First-principles data

r2SCAN+rVV10 run on monoclinic S8SnTiZr2 [C2/c] (remark: doubtful: it includes the strain energy of another functional's geometry) finished: energy of formation = -1.41 eV/atom